Calculated properties

With transition-state theory on r2SCAN+rVV10 (no better than guessing on published processes), we obtain for the initial uptake of HfCl4 after the inhibitor thiophene (100 Pa; a layer with a one-molecule gap in each cell wherever it stays) on clean W(110) vs. a-Si$_3$N$_4$, σ(NH$_2$) = 4.3 nm⁻², σ(NH) = 4.3 nm⁻² (P$_{prec}$ = 10 Pa) (remark: this method missed its lab check on sticking probabilities; first steps on ideal surfaces, not a film's selectivity; one patch of a glass that a learned potential made; the slab has a lower form; this approach missed its lab check on selectivity; uptake on Si3N4 may be too high; uptake on W(110) may be too high) a log10 of the W(110)/Si$_3$N$_4$ uptake rate ratio at 150 °C of 0.0, a log10 of the W(110)/Si$_3$N$_4$ uptake rate ratio at 250 °C of 0.0 and a log10 of the W(110)/Si$_3$N$_4$ uptake rate ratio at 350 °C of 0.0.